Simulation summary

1. antipolar orthorhombic (Pbca) HfO2 with La on 6.25% of the cation sites and Ta on 6.25% of the cation sites, clamped to the polar phase's (001) plane at 0% biaxial strain, in its own lowest orientation, one quasi-random Hf28La2Ta2O64 cell: r2SCAN+rVV10 (remark: not checked against measurements) shortest edge of the pseudocubic cell 5.033 Å, middle edge of the pseudocubic cell 5.058 Å, longest edge of the pseudocubic cell 5.255 Å
2. Al/V-codoped ZrO2 in the antipolar Pbca phase, 3.12 cation% Al and 3.12 cation% V, stress-free, Zr30AlVO64 SQS supercell, one configuration: r2SCAN meta-GGA (remark: not checked against measurements) shortest edge of the pseudocubic cell 5.027 Å, middle edge of the pseudocubic cell 5.081 Å, longest edge of the pseudocubic cell 5.241 Å
3. antipolar orthorhombic (Pbca) Hf0.5Zr0.5O2, clamped to the polar phase's (101) plane at 0% biaxial strain, in its own lowest orientation, one quasi-random Hf16Zr16O64 cell: r2SCAN meta-GGA (remark: not checked against measurements) shortest edge of the pseudocubic cell 5.051 Å, middle edge of the pseudocubic cell 5.078 Å, longest edge of the pseudocubic cell 5.245 Å
4. t-phase HfO2 (space group P42/nmc) with 6.25 cation% Al and 3.12 cation% Mo, stress-free, Hf29Al2MoO64 SQS supercell, one configuration: DFT-LDA (remark: not checked against measurements; the tetragonal cell is distorted, and is tetragonal only on average) shortest edge of the pseudocubic cell 4.990 Å, middle edge of the pseudocubic cell 4.998 Å, longest edge of the pseudocubic cell 5.147 Å
5. (La, P) co-doped monoclinic Hf0.5Zr0.5O2 (P21/c) with 9.38% La and 9.38% P on the cation sites, stress-free, Hf13Zr13La3P3O64 SQS supercell, one configuration: r2SCAN+rVV10 (remark: not checked against measurements) shortest edge of the pseudocubic cell 5.163 Å, middle edge of the pseudocubic cell 5.174 Å, longest edge of the pseudocubic cell 5.438 Å
6. m-phase Hf0.5Zr0.5O2 (P21/c) with a tin content of 6.25% of all cations, polar-phase (111) in-plane lattice, ε∥ = +2%, this phase in its lowest-energy epitaxial orientation, single quasirandom Hf15Zr15Sn2O64 supercell: DFT (PBEsol) (remark: not checked against measurements) shortest edge of the pseudocubic cell 4.947 Å, middle edge of the pseudocubic cell 5.113 Å, longest edge of the pseudocubic cell 5.313 Å
7. monoclinic (P21/c) ZrO2 with La on 9.38% of the cation sites and V on 9.38% of the cation sites, stress-free, one quasi-random Zr26La3V3O64 cell: r2SCAN meta-GGA (remark: not checked against measurements) shortest edge of the pseudocubic cell 5.176 Å, middle edge of the pseudocubic cell 5.213 Å, longest edge of the pseudocubic cell 5.430 Å
8. anion-site Se-doped P21/c monoclinic Hf0.5Zr0.5O2 at 6.25% of anion sites, stress-free, Hf16Zr16O60Se4 SQS supercell, one configuration: r2SCAN meta-GGA (remark: not checked against measurements) shortest edge of the pseudocubic cell 5.233 Å, middle edge of the pseudocubic cell 5.273 Å, longest edge of the pseudocubic cell 5.295 Å
9. monoclinic (P21/c) HfO2 with Y on 12.5% of the cation sites and compensating vacancies on 3.12% of the O sites, clamped to the polar phase's (001) plane at +2% biaxial strain, in its own lowest orientation, one quasi-random Hf28Y4O62 cell: DFT (PBEsol) (remark: not checked against measurements) shortest edge of the pseudocubic cell 5.154 Å, middle edge of the pseudocubic cell 5.156 Å, longest edge of the pseudocubic cell 5.344 Å
10. P42/nmc-phase HfO2 whose cation sites are 6.25% Lu and whose O sites are 1.56% vacant, the vacancies compensating the dopant, polar-phase (001) in-plane lattice, ε∥ = -2%, this phase in its lowest-energy epitaxial orientation, single quasirandom Hf30Lu2O63 supercell: DFT-LDA (remark: not checked against measurements) shortest edge of the pseudocubic cell 4.888 Å, middle edge of the pseudocubic cell 5.056 Å, longest edge of the pseudocubic cell 5.085 Å
11. La-doped polar orthorhombic HfO2 (Pca2₁) with La on 6.25% of cation sites and charge-compensating vacancies on 1.56% of O sites, polar-phase (111) in-plane lattice, ε∥ = +3%, this phase in its lowest-energy epitaxial orientation, single quasirandom Hf30La2O63 supercell: DFT (PBEsol) (remark: not checked against measurements) shortest edge of the pseudocubic cell 5.115 Å, middle edge of the pseudocubic cell 5.129 Å, longest edge of the pseudocubic cell 5.326 Å
12. Sc-doped polar orthorhombic HfO2 (Pca2₁) with Sc on 6.25% of cation sites and charge-compensating vacancies on 1.56% of O sites, polar-phase (001) in-plane lattice, ε∥ = -2%, this phase in its lowest-energy epitaxial orientation, single quasirandom Hf30Sc2O63 supercell: DFT (PBEsol) (remark: not checked against measurements) shortest edge of the pseudocubic cell 4.917 Å, middle edge of the pseudocubic cell 5.117 Å, longest edge of the pseudocubic cell 5.244 Å
13. non-polar orthorhombic (Pbcn) HfO2 with N on 3.12% of the anion sites and H on 3.12% of the anion sites, Hf32O60N2H2 cell at its equilibrium lattice parameters: r2SCAN meta-GGA (remark: not checked against measurements) shortest edge of the pseudocubic cell 4.913 Å, middle edge of the pseudocubic cell 5.226 Å, longest edge of the pseudocubic cell 5.739 Å
14. ZrO2:C in the monoclinic P21/c phase, C on 1.56% of the anion sublattice, compensating V_O on 1.56% of sites, Zr32CO62 cell at its equilibrium lattice parameters: DFT (PBEsol) (remark: not checked against measurements) shortest edge of the pseudocubic cell 5.140 Å, middle edge of the pseudocubic cell 5.208 Å, longest edge of the pseudocubic cell 5.310 Å
15. tetragonal (P42/nmc) Hf0.5Zr0.5O2 with Mg on 6.25% of the cation sites and W on 6.25% of the cation sites, stress-free, one quasi-random Hf14Zr14Mg2W2O64 cell: DFT-LDA (remark: not checked against measurements; the tetragonal cell is distorted, and is tetragonal only on average) shortest edge of the pseudocubic cell 5.010 Å, middle edge of the pseudocubic cell 5.019 Å, longest edge of the pseudocubic cell 5.146 Å
16. monoclinic (P21/c) HfO2 with N on 3.12% of the anion sites and compensating vacancies on 1.56% of the O sites, clamped to the polar phase's (001) plane at -2% biaxial strain, in its own lowest orientation, Hf32O61N2 cell: r2SCAN+rVV10 (remark: not checked against measurements) shortest edge of the pseudocubic cell 4.919 Å, middle edge of the pseudocubic cell 5.123 Å, longest edge of the pseudocubic cell 5.349 Å